First-principles data

With DFT-r2SCAN, we obtain for the Ag/4H-SiC(000-1) interface an interface energy of 2.12 J/m².
With DFT-r2SCAN, we obtain for the CuZn/β-Ga2O3(010) interface an interface energy of 1.59 J/m².
Calculations on VN(100) on top of MgI2(0001) with r2SCAN+rVV10 (remark: this method failed a lab check: work of separation) yield a work of separation of 0.32 J/m².
Calculations on trigonal Si3N4(10-10) on top of FeCo(110) with r2SCAN+rVV10 (remark: this method missed its lab check) yield an electronic permittivity of the film along the normal of 4.07.
Calculations on the ZrMo2/SiGe(110) interface with DFT-r2SCAN yield an interface energy of 0.08 J/m².
With DFT-r2SCAN, we obtain for N in place of C at the interface of TiC(111) on 4H-SiC(0001) (3.05×10¹⁴ per cm²) (remark: a lone dopant may differ; an idealized interface; this method failed its lab check on Si and Ge) an energy relative to the main interface site (in place of C, in the interior of 4H-SiC) of 2.26 eV, an energy relative to the main interface site (in place of C, in the sixth atomic layer of 4H-SiC) of 2.01 eV, an energy relative to the main interface site (in place of C, in the fourth atomic layer of 4H-SiC) of 1.67 eV, an energy relative to the main interface site (in place of C, in the second atomic layer of 4H-SiC) of 1.16 eV, an energy relative to the main interface site (in place of C, in the second atomic layer of TiC) of 0.00 eV and an energy relative to the main interface site (in place of C, in the interior of TiC) of -0.20 eV.
With r2SCAN+rVV10 with HSE06 band edges, we obtain for C2/m CuAl(11-2) on P21/c Ba3P14(011) (remark: this method failed a lab check: a barrier's change between two metals on one substrate) an electron barrier of 0.80 eV and a hole barrier of 1.64 eV.
Calculations on WP2(111) on top of Sb2S3(100) with r2SCAN+rVV10 yield a shortest distance across of 2.17 Å and an interface dipole of -0.27 eV.
Calculations on Tm(0001) on top of MgPSe3(0001) with r2SCAN+rVV10 (remark: this method failed a lab check: work of separation) yield a work of separation of 2.74 J/m².
With DFT-r2SCAN, we obtain for a film of Sr3Be on amorphous Al2O3 (remark: a learned potential made the glass; this method failed a lab check: effective work function on HfO₂) an effective work function of 3.199 eV.
With r2SCAN+rVV10 with HSE06 band edges, we obtain for ZnF2(110) (rutile type) covered by Ni(111) an electron barrier of 1.32 eV.
With r2SCAN+rVV10, we obtain for Co2AlSi2(01-11) on top of BaWO4(001) a shortest distance across of 1.84 Å and an interface dipole of 1.80 eV.
With r2SCAN with HSE06 band edges, we obtain for a film of crystalline Ta3Hf on amorphous ZrO2, with 7 O/nm² at the interface (remark: a learned potential made the glass; doubtful) a hole barrier of 4.244 eV.
Calculations on MgO(001) (rock salt type) covered by AgMg(110) with r2SCAN+rVV10 yield a spacing of 2.68 Å.
Calculations on BeO(10−10) (wurtzite type) covered by Ir(111) with r2SCAN+rVV10 with HSE06 band edges yield an electron barrier of 5.96 eV.
Calculations on InGaO3(0001)/BaTiSi3O9(0001) with r2SCAN+rVV10 with HSE06 band edges yield a valence offset (film less substrate) of -0.39 eV and a conduction offset (film less substrate) of -2.16 eV.
Calculations on Ti5Se4(110) on top of SiC2N4(100) with r2SCAN+rVV10 (remark: this method failed a lab check: work of separation) yield a work of separation of 0.79 J/m².
Calculations on Tc(0001) on top of Si2N2O(110) with r2SCAN+rVV10 yield a shortest distance across of 2.21 Å and an interface dipole of -0.03 eV.
With r2SCAN with HSE06 band edges, we obtain for PdCu3 on ZnO(0001) (remark: this method failed its lab check) an electron barrier of 0.50 eV and a hole barrier of 2.00 eV.
With r2SCAN+rVV10, we obtain for PtCoO2(01-12) on top of RbIO3(11-20) a shortest distance across of 1.89 Å and an interface dipole of 1.27 eV.
With r2SCAN with HSE06 band edges, we obtain for the RhBi2/BAs(001) interface (remark: this method failed its lab check) an electron barrier of 1.23 eV and a hole barrier of 0.53 eV.
Calculations on GaAs(110)/ZrMo2O8(001) with r2SCAN+rVV10 with HSE06 band edges yield a valence offset (film less substrate) of 4.02 eV and a conduction offset (film less substrate) of 0.99 eV.
Calculations on amorphous La0.7P0.3O1.8/GaN with r2SCAN with hybrid band edges (remark: a learned potential made the glass; this method failed a lab check: barrier for electrons) yield an electron barrier of 2.625 eV.
Calculations on the Pt/diamond(111) interface with r2SCAN with HSE06 band edges (remark: this method failed its lab check) yield an electron barrier of 4.37 eV and a hole barrier of 0.93 eV. When Pt on C (diamond) is measured, the Schottky barrier for holes is 2 eV (film, oxidised surface, B-doped CVD layer).